Simulation summary

nickel bismuth oxide (NiBi2O6) (P42/mnm, #136) (spin-unpolarized) was studied in WC (remark: doubtful: it includes the strain energy of another functional's geometry), where its energy relative to the ferromagnetic start equals -409.5 meV per Ni atom.
Within LDA, NiO (Fm-3m) (spins alternating (111) planes) (remark: doubtful: it includes the strain energy of another functional's geometry) is found to have an energy relative to the ferromagnetic start of -134.9 meV per Ni atom.
Within r2SCAN, intermetallic NiAg (Pmma, #51) (spin-unpolarized) (remark: doubtful: it includes the strain energy of another functional's geometry) is found to have an energy relative to the ferromagnetic start of 26.48 meV per Ni atom.
Within r2SCAN-L, intermetallic Pt2Ni (Immm, #71) (spin-unpolarized) (remark: doubtful: it includes the strain energy of another functional's geometry) is found to have an energy relative to the ferromagnetic start of 85.35 meV per Ni atom.
nickel boride (Ni5B2) (Cmmm, #65) (spin-unpolarized) was studied in SCAN (remark: doubtful: it includes the strain energy of another functional's geometry), where its energy relative to the ferromagnetic start equals 31.99 meV per Ni atom.
intermetallic Pd2Ni (I4/mmm, #139) (spin-unpolarized) was studied in HSE03 (remark: doubtful: it includes the strain energy of another functional's geometry), where its energy relative to the ferromagnetic start equals 957.4 meV per Ni atom.
Within r2SCAN, nickel nitride (Ni8N) (Fm-3m, #225) ((111)-layered antiferromagnetic order) (remark: doubtful: it includes the strain energy of another functional's geometry) is found to have an energy relative to the ferromagnetic start of 14.45 meV per Ni atom.
sodium nickel oxide (Na3NiO2) (P42/mnm, #136) ((001)-layered antiferromagnetic order) was studied in mBEEF (remark: doubtful: it includes the strain energy of another functional's geometry), where its energy relative to the ferromagnetic start equals 2.43 meV per Ni atom.